When outward diffusion of N at the ferromagnetic Co(0001) surface (the most weakly bound atom of an adsorbed layer of 4.2 N atoms/nm² (2 per cell), with the others left on the surface, from its most stable site 2.15 to 4.3 Å deep to that up to 2.15 Å deep) is calculated with rev-vdW-DF2 (remark: not checked against measurements), the overall energy barrier without zero-point correction is 1.46 eV, the ΔE_ZPE (transition state minus initial state) is -0.02 eV and the kinetic prefactor (300 °C) is 7.4e+12 s⁻¹. When an ordered monolayer of the carboxylic acid C11H5F17O2 (R-COOH → RCOO* + H*, R = 1H,1H,2H,2H-perfluorodecyl, H* on a surface anion) on alpha-phase Al₂O₃ with a clean exposed (11̄02) plane (3.08 molecules per nm², 3 per cell) is calculated with rev-vdW-DF2 (remark: not checked against measurements), the ΔE_rxn per molecule (vs uncoated surface + gas, negative if favourable) is -3.65 eV and the SAM formation energy per area vs the unfunctionalized surface and gas-phase precursor (favorable when negative) is -11.2 eV/nm². When the reaction H(g) → H(surface) on Ge(111), with one H on each top Ge atom, after adsorbing 1.6 H per nm² (1.25 nm² cell) is calculated with rev-vdW-DF2//r2SCAN+rVV10 (remark: r2SCAN+rVV10 missed its lab check on metals; a rebuilt layer, which a real surface needn't reach), the mean energy change of the reaction on going from zero to this coverage is -2.03 eV. When the recoil ejection of AlF from the surface of (111)-oriented aluminum with 3.6 × 10¹⁴ fluorine atoms/cm² added to its bare surface (kick along the outward normal to the group AlF as a whole with ligands that it shared with its neighbours, which has 8 Al-Al and 1 F-Al bonds to the surface and whose Al lies 3.72 Å below the highest atom, 0.83 nm² cell at 0 K, one trajectory after a recoil of 4.942 eV) is calculated with r2SCAN molecular dynamics, the attractive force drawing AlF back to the surface after 13.07 fs is 1.98 eV/Å, the attractive force drawing AlF back to the surface after 23.79 fs is 2.67 eV/Å, the attractive force drawing AlF back to the surface after 39.96 fs is 1.89 eV/Å, the attractive force drawing AlF back to the surface after 57.89 fs is 1.26 eV/Å, the attractive force drawing AlF back to the surface after 84.41 fs is 0.80 eV/Å and the attractive force drawing AlF back to the surface after 113.47 fs is 0.56 eV/Å. We ran TASK on r2SCAN geometries on crystalline silicon (Fd-3m) with 7.7×10²⁰ cm⁻³ of oxygen impurities occupying 1.56% of the lattice sites (periodic array of neutral dopants, at the undoped r2SCAN lattice, site symmetry mm2, no spin-orbit coupling) (remark: not checked against measurements) and found that its valence band edge shift due to doping (lowest split component) is -0.176 eV, its spectral weight carried by the lowest component of the split valence band maximum is 51 %, its doping-induced shift of the second-lowest VBM-derived level is 0.038 eV, its spectral weight of the second-lowest VBM-derived level is 30 %, its doping-induced shift of the third-lowest level into which the valence band edge splits is 0.845 eV and its spectral weight of the third-lowest level into which the valence band edge splits is 10 %. We ran ωB97X-D3(BJ) on the gas-phase abstraction Si(CH3)3(N(CH3)2) + Cl → Si(CH3)3(N(CH2)(CH3)) + HCl and found that its entropy of reaction at 298 K and 1 bar is 31.9 J/(mol K) and its zero-point vibrational energy contribution to the heat of reaction is -18.1 kJ mol⁻¹. We ran LAK on r2SCAN geometries on a Zn atom (bonded to 4 O; 3.98 Å from the defect) at an O vacancy holding one H (charge +1; as H on metal; the missing O was bonded to 2 In and 1 Zn; nearest metals Zn at 1.9 Å, In at 2.2 Å, In at 2.6 Å, Zn at 2.7 Å and In at 3.3 Å) in amorphous oxide of In and Zn in the atomic ratio 5:1 (remark: such values missed their lab check; a learned potential made the glass; includes a lasting rearrangement of the glass; the sign means little, as η is near 1) and found that its zinc-67 quadrupolar coupling C_Q is -24.8 MHz. When an In atom (bonded to 5 O at 2.09 to 2.18 Å) in non-crystalline In–Ga–Zn oxide with [In]:[Ga]:[Zn] = 10:1:1 (defect-free, quenched sample 5) is calculated with LAK on r2SCAN geometries (remark: such values missed their lab check, which had only other elements; a learned potential made the glass), the C_Q(¹¹⁵In) is 158 MHz. When 2H-WS2 (P63/mmc) with F on 2.08% of the S sites (7.7×10²⁰ cm⁻³) (bulk layered crystal, periodic array of neutral dopants, at the undoped r2SCAN+rVV10 lattice, site symmetry m, no spin-orbit coupling) is calculated with r2SCAN on r2SCAN+rVV10 geometries (remark: not checked against measurements; another form is close in energy, and other methods may prefer it), the supercell magnetic moment per dopant atom is 1 μ_B, the μ(F) is 0.05 μ_B and the magnetic moment on the atoms neighboring F is 0.68 μ_B. We ran transition-state theory on rev-vdW-DF2 on r2SCAN+rVV10 geometries on one F atom on free-standing monolayer 1H-WS2 with two S vacancies, one in each face and as close as they can be (remark: not checked against measurements; bonds of the sheet break open; only between two bound sites, not for getting free; rough, by a factor of ten or more; no tunnelling) and found that its log10 of the hopping rate in 1/s over the barrier through the sheet, from the landing position at 25 °C is -42.4 and its log10 of the hopping rate in 1/s over the barrier through the sheet, from the landing position at 400 °C is -11.7. We ran PBE0-D3(BJ)//ωB97X-D3(BJ) on Ir(hfac)(CO)₂(g) + HCOOH(g) → Ir(HCOO)(CO)₂(g) + Hhfac(g) (Hhfac: hexafluoroacetylacetone (enol), hfac: hexafluoroacetylacetonate) (remark: the same calculation in ωB97M-V missed its lab check on transition metals' reaction enthalpies) and found that its enthalpy change of the reaction at 298 K is 54.1 kJ mol⁻¹. When Rh(hfac)(CO)₂(g) + N₂H₄(g) → Rh(NH₂NH)(CO)₂(g) + Hhfac(g) (Hhfac: hexafluoroacetylacetone (enol), hfac: hexafluoroacetylacetonate) is calculated with ωB97X-D3(BJ), the entropy of reaction at 298 K and 1 bar is 30.3 J/(mol K) and the zero-point vibrational energy contribution to the heat of reaction is 1.5 kJ mol⁻¹. When a surface O atom (bonded to H and Ti, and to Al of the adsorbate; donating an H bond to O; level with the adsorbate-free surface's top heavy atom) beside intact adsorbed AlMe2Cl on hydroxylated anatase TiO₂(001) surface (4.7 terminal OH/nm²) (coverage 0.78 per nm²) is calculated with HSE06 ΔSCF on r2SCAN+rVV10 geometries (remark: its lab check passed, but had no case like this; the real surface's full reconstruction is left out; at best metastable, as a reacted form is lower), the O 1s binding energy (referenced to the vacuum level of the adsorbate-free surface, calibrated to one measured line) is 537.05 eV and the O 1s core-level shift with respect to the substrate line is 1.30 eV. When gaseous Ni(OH)(hfac)⁻ (doublet, anion of: (hexafluoroacetylacetonato)(hydroxo)nickel) is calculated with PBE0-D3(BJ)//ωB97X-D3(BJ), the ΔEel(doublet → quartet) is 0.06 eV. We ran PBEsol ΔSCF on r2SCAN+rVV10 geometries on a C atom (bonded to 2 H, O and C; one of 4 alike) of intact adsorbed Si(OEt)4 on bare TiN(100) (coverage 0.86 per nm²) (remark: not checked against measurements; the hole is probably overscreened in this small cell) and found that its core-level C 1s binding-energy shift (relative to C bonded to 2 H, O and C in gaseous Si(OEt)4, after adding the adsorbate-free surface's work function) is -1.74 eV. When the reaction Cu(CH3N(CH3)CH2C(CH3)O)* → Cu* + CH3N(CH3)CH2C(CH3)O* on Al/Cu-terminated η2-CuAl(001) (axes b < c < a) is calculated with harmonic transition-state theory on optB88-vdW//rev-vdW-DF2 (remark: the same calculation in rev-vdW-DF2 missed its lab check on barriers; the saddle has no imaginary mode on a rigid slab), the log10 of the forward rate constant in s⁻¹ at 200 °C is 6.8, the log10 of the forward rate constant in s⁻¹ at 300 °C is 7.8, the log10 of the forward rate constant in s⁻¹ at 400 °C is 8.5 and the log10 of the reverse reaction rate per site in s⁻¹ at unit coverages and 300 °C is 6.6. We ran r2SCAN+rVV10 on the reaction C3H8(g) → CH(CH3)2* + H* (dissociative adsorption) at two neighbouring atoms of a step's edge (bare C and bare C) on otherwise H-covered 4H-SiC(0001) with bilayer steps (2.62 nm² cell) (remark: the saddle covers only part of the step) and found that its zero-point correction to Ea from the adsorbed state is -0.17 eV and its ΔZPE of the transition state relative to the separated reactants is -0.18 eV. We ran optB88-vdW//rev-vdW-DF2 on HCOO adsorbed on the Rh(111) surface with 1.3 preadsorbed acetylacetonate ligands per nm² (1.57 nm² cell, acac: acetylacetonate) (remark: the same calculation in rev-vdW-DF2 missed its lab check on clean surfaces; the clean surface's cell may differ in width) and found that its adsorption energy difference from the bare surface (positive if weaker) is -0.15 eV. We ran PBEsol on the band of the rock of CH3 bonded to Si (the highest in wavenumber of 3 such; 3 modes per cell) at the reacting site after the step SiMe3(NMe2) → SiMe3* + NMe2* on bare α-quartz SiO2(0001), closed by siloxane bridges (1.4 nm² cell) (remark: such values missed their lab check in r2SCAN+rVV10; the product may have lower forms) and found that its intensity-weighted centroid of the harmonic frequencies is 832 cm⁻¹. We ran r2SCAN ΔSCF on HSE06 geometries on a Zn atom (bonded to 4 O at 1.94 to 2.19 Å; 2.5 Å from the defect's centre; 1.1 Å into the amorphous InGaZn4O7 from the interface) at an O vacancy with added H (charge +3; 1.0 Å into the amorphous HfO2 from the interface) in a stack of amorphous HfO₂/amorphous InGaZn₄O₇ heterostructure (remark: atoms' shifts narrowly missed their lab check; one small model of the interface; includes a wider rearrangement of the stack; atoms move off their sites; the passivant doesn't stay bonded at the defect) and found that its Zn 2p core-level shift relative to the same atom in the defect-free structure is 0.67 eV. When an In–Nb defect pair (InHf–NbHf) in monoclinic HfO₂ (P2₁/c) (net spin 1 μB at charge -1 and 2 μB at charge -2, in a metastable form at charge -1) is calculated with r2SCAN (remark: the pair isn't bound at some charges; such values missed their lab check), the Franck–Condon relaxation energy in charge state -1 after a vertical transition from charge state -2 is 0.82 eV, the Huang–Rhys factor in charge state -1, starting from the geometry of charge state -2 is 14, the effective phonon energy ħΩ in charge state -1, along the -1/-2 configuration coordinate is 49 meV, the Franck–Condon relaxation energy in charge state -2 after a vertical transition from charge state -1 is 0.75 eV, the Huang–Rhys factor in charge state -2, starting from the geometry of charge state -1 is 14 and the effective phonon energy ħΩ in charge state -2, along the -1/-2 configuration coordinate is 46 meV. When hafnium at the (101̄2)[12̄10] symmetric tilt grain boundary in hcp ruthenium (one solute atom per 0.69 nm²) is calculated with PBEsol (remark: only its sign in r2SCAN was checked against measurements), the ΔW_sep per solute atom (Rice-Wang), as-cleaved solute site, negative for embrittlement is -0.12 eV. We ran optB88-vdW//rev-vdW-DF2 on the decomposition of surface-bound SiH₃Cl to surface-bound SiH₂Cl and H on Si-terminated MnP-type RhSi(011) (b < a < c) bearing a F precoverage of 15.2 per nm² (1.58 nm² cell) (remark: the same calculation in rev-vdW-DF2 missed its lab check on clean surfaces' barriers; the layer has a lower arrangement that the search missed; the surface itself rearranges; counts from the reactant's rearranged layer; the top may be too high, as its layer is in a higher form than the reactant's; may include a further rebuilding of the surface; the layer is metastable; a lower path, on which other bonds change too, may exist; only an estimate, as no saddle converged; a reactant or product has no intact minimum) and found that its transition-state level on the energy profile, with the gas-phase reactant as zero is 1.74 eV. When hydrolysis of the Zr–O bond in the ZrO₂ cluster model Zr(OH)₃-OZr(OH)₃ by H2O in aqueous solution (1 further explicit water, in pure water, hydrolysis) is calculated with PBE0-D3(BJ)/SMD//B3LYP-D4 (remark: this method missed its lab check; the metal has fewer neighbors than in many solids, so may react far more easily than its film; the metal may hold too few waters; ωB97M-V's barriers on metals are below measured ones; forms with a further bridge, which can be much lower, were left out), the free energy of activation ΔG_act (25 °C, max. rise from reactants or any prior minimum) is 45.9 kJ mol⁻¹ and the common logarithm of the transition-state theory (TST) rate per bond per second in pure water at 25 °C is 4.7.